Calculations on a threefold-coordinated C atom with one dangling bond and three Si neighbours, near the interface between SiO2 and the polar (0001) and (000-1) faces of 4H-SiC (model no. 3) (0.7 Å into the 4H-SiC from interface 2, the C face, (000-1), of 4H-SiC against SiO2, total charge 0, reaction: C• + H2 → C-H + H) with r2SCAN + harmonic transition-state theory (remark: one path at one site in one model; only H's modes are counted; no tunnelling; the same calculation in HSE06 missed its lab check) yield a H/D KIE for the reverse step at 125 °C of 2.8. With r2SCAN + harmonic transition-state theory, we obtain for a regular O atom near the interface of SiO2 on Si0.75Ge0.25(001) strained to Si (0.5 Å into the amorphous SiO2 from interface 1, total charge +1, reaction: H in a bond of the channel → H on the interface's O) (remark: one path at one site in one model; only H's modes are counted; no tunnelling; not checked against measurements) a H/D KIE for the reverse step at 125 °C of 5.1 and a H/D KIE for the reverse step at 400 °C of 2.7. Calculations on an In dangling bond with two P and one O back bonds near the interface between HfO2 and In-terminated InP(001) (0.9 Å into the InP from interface 2, the lower cation-terminated (001) face of InP against HfO2, total charge 0, reaction: In-H → bare In + H in a nearby bond) with r2SCAN + harmonic transition-state theory (remark: one path at one site in one model; the bonds that change differ from those named; the products have a lower arrangement; only H's modes are counted; no tunnelling; not checked against measurements) yield a H/D KIE for the reverse step at 125 °C of 2.4 and a H/D KIE for the reverse step at 400 °C of 1.8. Calculations on the Ga2In≡As• dangling-bond center near the Al2O3/In0.5Ga0.5As(110) interface (1.1 Å into the In0.5Ga0.5As from interface 2, the lower (110) face of In0.5Ga0.5As against Al2O3, total charge -1, reaction: As-H + H in a bond of the channel → bare As + H2) with r2SCAN + harmonic transition-state theory (remark: one path at one site in one model; the products have a lower arrangement; only H's modes are counted, with one too many at the saddle; no tunnelling; not checked against measurements) yield a H/D KIE for the reverse step at 125 °C of 2.9 and a H/D KIE for the reverse step at 400 °C of 1.9. With r2SCAN + harmonic transition-state theory, we obtain for near-interfacial oxygen vacancy in the Al2SiO5/GaN(0001) system (2.4 Å into the amorphous Al2SiO5 from interface 1, the Ga face, (0001), of GaN against Al2SiO5, total charge +1, reaction: among the atoms of Si-H-Si, a step that breaks O-Al, O-Si, O-Al and Si-H and forms O-H, Al-O and Si-Si) (remark: one path at one site in one model; a more direct path may be much lower; the products have a lower arrangement; only H's modes are counted; no tunnelling; not checked against measurements) a H/D KIE for the reverse step at 125 °C of 2.4 and a H/D KIE for the reverse step at 400 °C of 1.8.